First-principles data

CuHgZnGaTe<sub>4</sub> in No. 82
functional: HSE06
calculated bandgap: 1.16 eV